Calculated properties

When C16H15Cl2NO2S (P-1) is calculated with r2SCAN+rVV10, the conduction-band density-of-states effective mass is 6.0 m_0, the effective conduction band density of states (300 K) is 3.7e+20 cm^-3, the E_CB2 − E_CB1 is 0.00 eV, the mh* (DOS) is 16 m_0, the VB effective density of states at 300 K is 1.6e+21 cm^-3 and the E(VB) − E(VB−1) is 0.00 eV.

When Rb4Sb2S5 (Cm, no. 8) is calculated with r2SCAN+rVV10, the conduction-band density-of-states effective mass is 2.0 m_0, the effective conduction band density of states (300 K) is 6.9e+19 cm^-3, the E_CB2 − E_CB1 is 0.35 eV, the effective mass of holes is 1.7 m_0, the mh* (DOS) is 1.7 m_0 and the VB effective density of states at 300 K is 5.5e+19 cm^-3.

We ran r2SCAN+U+rVV10 on CuMn2Br5 (copper manganese bromide) (Cm, no. 8) and found that its conduction-band density-of-states effective mass is 0.53 m_0, its effective conduction band density of states (300 K) is 9.7e+18 cm^-3, its E(next same-spin CB) − E(lowest CB) is 0.36 eV, its effective mass of holes is 3.5 m_0, its mh* (DOS) is 5.8 m_0 and its VB effective density of states at 300 K is 3.5e+20 cm^-3.

When CrCs2Cl2F4 (I4/mmm, no. 139) is calculated with r2SCAN+U+rVV10, the conduction-band density-of-states effective mass is 11 m_0, the effective conduction band density of states (300 K) is 9.6e+20 cm^-3, the E(next same-spin CB) − E(lowest CB) is 2.16 eV, the separation between Ec↑ and Ec↓ is 1.45 eV, the effective mass of holes is 3.2 m_0 and the mh* (DOS) is 5.7 m_0.

When Ag3Bi3TiSe8 (silver bismuth titanium selenide) (R-3m, no. 166) is calculated with r2SCAN+rVV10, the conduction-band density-of-states effective mass is 8.0 m_0, the effective conduction band density of states (300 K) is 5.7e+20 cm^-3, the E_CB2 − E_CB1 is 0.01 eV, the effective mass of holes is 0.20 m_0, the mh* (DOS) is 0.55 m_0 and the VB effective density of states at 300 K is 1e+19 cm^-3.

When Li3Ge3P7 (P2_1/m, no. 11) is calculated with r2SCAN, the conduction-band density-of-states effective mass is 0.41 m_0, the effective conduction band density of states (300 K) is 6.7e+18 cm^-3, the E_CB2 − E_CB1 is 0.27 eV, the effective mass of holes is 0.48 m_0, the mh* (DOS) is 0.87 m_0 and the VB effective density of states at 300 K is 2e+19 cm^-3.

When TiFeRuSi (titanium iron ruthenium silicide) (F-43m, no. 216) is calculated with r2SCAN, the conduction-band density-of-states effective mass is 1.9 m_0, the effective conduction band density of states (300 K) is 6.4e+19 cm^-3, the E_CB2 − E_CB1 is 0.05 eV, the effective mass of holes is 0.40 m_0, the mh* (DOS) is 0.81 m_0 and the VB effective density of states at 300 K is 1.8e+19 cm^-3.

When Cs2Ag2TiS4 (cesium silver titanium sulfide) (P4_2/mcm, no. 132) is calculated with r2SCAN+rVV10, the conduction-band density-of-states effective mass is 0.95 m_0, the effective conduction band density of states (300 K) is 2.3e+19 cm^-3, the E_CB2 − E_CB1 is 0.13 eV, the effective mass of holes is 0.71 m_0, the mh* (DOS) is 0.83 m_0 and the VB effective density of states at 300 K is 1.9e+19 cm^-3.

We ran r2SCAN+rVV10 on Na2Ca2US6 (sodium calcium uranium sulfide) (C2/m, no. 12) and found that its conduction-band density-of-states effective mass is 33 m_0, its effective conduction band density of states (300 K) is 4.7e+21 cm^-3, its E_CB2 − E_CB1 is 0.28 eV, its effective mass of holes is 2.7 m_0, its mh* (DOS) is 7.5 m_0 and its VB effective density of states at 300 K is 5.1e+20 cm^-3.

When PbEuTe2 (lead europium telluride) (P4/mmm, no. 123) is calculated with r2SCAN+rVV10, the conduction-band density-of-states effective mass is 0.55 m_0, the effective conduction band density of states (300 K) is 1e+19 cm^-3, the E(next same-spin CB) − E(lowest CB) is 0.03 eV, the effective mass of holes is 9.1 m_0, the mh* (DOS) is 9.1 m_0 and the VB effective density of states at 300 K is 6.9e+20 cm^-3.

When Sr2AgWO6 (strontium silver tungsten oxide) (C2/m, no. 12) is calculated with r2SCAN, the conduction-band density-of-states effective mass is 6.0 m_0, the effective conduction band density of states (300 K) is 3.7e+20 cm^-3, the E(next same-spin CB) − E(lowest CB) is 2.24 eV, the effective mass of holes is 2.0 m_0, the mh* (DOS) is 4.3 m_0 and the VB effective density of states at 300 K is 2.3e+20 cm^-3.

We ran r2SCAN+rVV10 on r-BN (R3m, no. 160) and found that its conduction-band density-of-states effective mass is 1.6 m_0, its effective conduction band density of states (300 K) is 5.1e+19 cm^-3, its effective mass of holes is 0.94 m_0, its mh* (DOS) is 6.0 m_0 and its VB effective density of states at 300 K is 3.7e+20 cm^-3.

When HgH2F14As2 (P-1, no. 2) is calculated with r2SCAN+rVV10, the conduction-band density-of-states effective mass is 1.1 m_0, the effective conduction band density of states (300 K) is 3e+19 cm^-3, the E_CB2 − E_CB1 is 2.45 eV, the effective mass of holes is 25 m_0, the mh* (DOS) is 21 m_0 and the VB effective density of states at 300 K is 2.5e+21 cm^-3.

We ran r2SCAN+rVV10 on LiSrSeI (R-3m) and found that its conduction-band density-of-states effective mass is 1.6 m_0, its effective conduction band density of states (300 K) is 4.9e+19 cm^-3, its E_CB2 − E_CB1 is 0.16 eV, its effective mass of holes is 1.5 m_0, its mh* (DOS) is 2.8 m_0 and its VB effective density of states at 300 K is 1.2e+20 cm^-3.

We ran r2SCAN+rVV10 on Cs2BiBr5 (cesium bismuth bromide) (Pnma, no. 62) and found that its conduction-band density-of-states effective mass is 5.3 m_0, its effective conduction band density of states (300 K) is 3e+20 cm^-3, its E_CB2 − E_CB1 is 0.00 eV, its effective mass of holes is 5.7 m_0, its mh* (DOS) is 9.9 m_0 and its VB effective density of states at 300 K is 7.8e+20 cm^-3.

We ran r2SCAN on Li2O2 (R3m) and found that its conduction-band density-of-states effective mass is 1.3 m_0, its effective conduction band density of states (300 K) is 3.7e+19 cm^-3, its E_CB2 − E_CB1 is 4.78 eV, its effective mass of holes is 2.5 m_0, its mh* (DOS) is 9.3 m_0 and its VB effective density of states at 300 K is 7.1e+20 cm^-3.

We ran r2SCAN+U on Mn2HfWO8 (manganese hafnium tungsten oxide) (Cmmm, no. 65) and found that its conduction-band density-of-states effective mass is 2.8 m_0, its effective conduction band density of states (300 K) is 1.2e+20 cm^-3, its E(next same-spin CB) − E(lowest CB) is 0.62 eV, its effective mass of holes is 1.5 m_0, its mh* (DOS) is 2.1 m_0 and its VB effective density of states at 300 K is 7.6e+19 cm^-3.

We ran r2SCAN on Nb2Ir2InSb (I-42d) and found that its conduction-band density-of-states effective mass is 0.46 m_0, its effective conduction band density of states (300 K) is 7.8e+18 cm^-3, its E_CB2 − E_CB1 is 0.00 eV, its effective mass of holes is 0.39 m_0, its mh* (DOS) is 0.69 m_0 and its VB effective density of states at 300 K is 1.4e+19 cm^-3.

We ran r2SCAN on Cu15Nb2V3Se20 (copper niobium vanadium selenide) (P-42m, no. 111) and found that its conduction-band density-of-states effective mass is 2.4 m_0, its effective conduction band density of states (300 K) is 9.4e+19 cm^-3, its E_CB2 − E_CB1 is 0.03 eV, its effective mass of holes is 0.91 m_0, its mh* (DOS) is 1.3 m_0 and its VB effective density of states at 300 K is 3.6e+19 cm^-3.

We ran r2SCAN on K3CaZn2F9 (P-3m1) and found that its conduction-band density-of-states effective mass is 0.53 m_0, its effective conduction band density of states (300 K) is 9.8e+18 cm^-3, its E_CB2 − E_CB1 is 2.84 eV, its effective mass of holes is 3.3 m_0, its mh* (DOS) is 14 m_0 and its VB effective density of states at 300 K is 1.3e+21 cm^-3.

We ran r2SCAN+U on Mg30CoMnO32 (magnesium cobalt manganese oxide) (P4/mmm, no. 123) and found that its conduction-band density-of-states effective mass is 11 m_0, its effective conduction band density of states (300 K) is 9.8e+20 cm^-3, its E(next same-spin CB) − E(lowest CB) is 1.01 eV, its separation between Ec↑ and Ec↓ is 1.08 eV, its effective mass of holes is 4.8 m_0 and its mh* (DOS) is 5.0 m_0.

We ran r2SCAN+U on Cu3TiO4 (copper titanium oxide) (P2_1/c, no. 14) and found that its conduction-band density-of-states effective mass is 9.2 m_0, its effective conduction band density of states (300 K) is 7e+20 cm^-3, its E(next same-spin CB) − E(lowest CB) is 0.00 eV, its effective mass of holes is 3.0 m_0, its mh* (DOS) is 6.1 m_0 and its VB effective density of states at 300 K is 3.8e+20 cm^-3.

We ran r2SCAN+rVV10 on RbK2BiBr6 (R3) and found that its conduction-band density-of-states effective mass is 4.9 m_0, its effective conduction band density of states (300 K) is 2.8e+20 cm^-3, its E_CB2 − E_CB1 is 0.07 eV, its effective mass of holes is 21 m_0, its mh* (DOS) is 13 m_0 and its VB effective density of states at 300 K is 1.2e+21 cm^-3.

We ran r2SCAN+rVV10 on Cr2K3P3S12 (P2_1/c, no. 14) and found that its conduction-band density-of-states effective mass is 12 m_0, its effective conduction band density of states (300 K) is 9.8e+20 cm^-3, its E(next same-spin CB) − E(lowest CB) is 0.00 eV, its effective mass of holes is 34 m_0, its mh* (DOS) is 8.7 m_0 and its VB effective density of states at 300 K is 6.4e+20 cm^-3.